Calculated properties

| compound | symmetry | case | method | remark | result | experiment |
|---|---|---|---|---|---|---|
| NbP2 | C2/m | -1% biaxial strain in the (001) plane | DFT-PBEsol | - | calculated VBM–CBM gap 0.00 eV | - |
| Sn2SSe | I41/amd | at 2 GPa | DFT-PBEsol | doubtful: differences from other cells or methods may come from unequal k-meshes, smearings or other settings | minimum optical phonon frequency ω_min at the Γ point (imaginary modes negative) 32.02 cm⁻¹ | - |
| CaMgO2 | Pmmn | +2.4% biaxial strain in the (001) plane | DFT-PBEsol | - | cell volume per atom 11.9 Å3/atom | - |
| GaAl2Bi3 | Imm2 | - | M11 | - | calculated lowest direct bandgap 2.754 eV | - |
| RuPt2Li | P4/mmm | on the lattice of RuPt2Au | optPBE-vdW | - | DOS near E_F (about ±0.2 eV) 1.017 states/eV per atom; mean Fermi velocity ⟨v_F⟩ 3.651 10⁵ m/s | - |
| Pb2CrO4 | I4/mmm, tetragonal | - | SevenNet-l3i5 (machine-learned potential) | without LO-TO splitting | highest optical phonon frequency at Γ 418 cm⁻¹ | - |
| V2W2CN | I-4m2, tetragonal | - | SevenNet-l3i5 (machine-learned potential) | - | cell volume per atom 11.7 Å3/atom | - |
| BiSbSe3 | Pmn2_1, orthorhombic | - | PET-OMat-S+D3(BJ) (machine-learned potential) | - | cell volume per atom 26.9 Å3/atom | - |
| Li2TlGaTe4 | I-4, tetragonal | [001] axis strained uniaxially by -2% | DFT-PBEsol | without LO-TO splitting | highest optical phonon frequency at Γ 340 cm⁻¹ | - |
| Zr2Pd3Ag | P4mm, tetragonal | - | r²SCAN+SOC | - | DOS near E_F (about ±0.4 eV) 0.399 states/eV per atom | - |
| BaAgZn2Ga | Imm2, orthorhombic | at 3 GPa | hybrid DFT (HSE06) | - | calculated VBM–CBM gap 0.00 eV | - |
| Sc2HfZnN | P4/mmm, tetragonal | at the lattice parameters of Sc2TiZnN | hybrid DFT (HSE06) | - | DOS near E_F (about ±0.2 eV) 0.276 states/eV per atom | - |
| BaPb2SnTe4 | P2/m, monoclinic | - | optPBE-vdW | - | enthalpy of formation -0.74 eV per atom | - |
| Ru | Fm-3m | - | DFT (r2SCAN) | - | DOS near E_F (about ±0.4 eV) 1.073 states/eV per atom; arithmetic mean of the Voigt and Reuss shear moduli 191.4 GPa; Young's modulus (Voigt–Reuss–Hill average) 482.2 GPa; C11 504.1 GPa; C12 249.8 GPa; C44 251.7 GPa | Ru (P63/mmc): shear modulus 172 GPa, Young's modulus 422 GPa (annealed) |
| Fe9Ge | C2/m, monoclinic | at 10 GPa | DFT-PBEsol | - | minimum optical phonon frequency ω_min at the Γ point (imaginary modes negative) 149.9 cm⁻¹ | - |
| Lu3GaN | Pm-3m | on the lattice of Sc3GaN | hybrid DFT (HSE06) | - | calculated VBM–CBM gap 0.00 eV | - |
| AlPSiS | P3m1 | on the lattice of AlAsSiS | PBEsol0 | - | calculated VBM–CBM gap 2.38 eV | - |
| GaWO4F | P4/nmm, tetragonal | - | DFT (r2SCAN) | - | enthalpy of formation -2.32 eV per atom | - |
| ordered Ga0.5Al0.5P0.5Sb0.5 | P-4m2, tetragonal | - | DFT (r2SCAN) | without LO-TO splitting | highest optical phonon frequency at Γ 404 cm⁻¹ | - |
| ZrMnCo3Cu | R3m | - | DFT (r2SCAN) | - | total magnetic moment per atom 1.18 μ_B/atom | - |
| Sr2CuCoSi2 | P-4m2, tetragonal | - | hybrid DFT (HSE06) | - | total magnetic moment per atom 0.26 μ_B/atom | - |
| CsHS | I4/m, tetragonal | - | DFT (r2SCAN) | without LO-TO splitting | highest optical phonon frequency at Γ 2539 cm⁻¹ | - |
| V5Pd | Cmmm, orthorhombic | [001] axis strained uniaxially by -0.75% | hybrid DFT (HSE06) | - | minimum optical phonon frequency ω_min at the Γ point (imaginary modes negative) 150.3 cm⁻¹ | - |
| LuAgSSe | R-3m, rhombohedral | under biaxial strain of +3% in the (11-20) plane | PET-MAD-S 1.6 (machine-learned potential) | - | cell volume per atom 22.8 Å3/atom | - |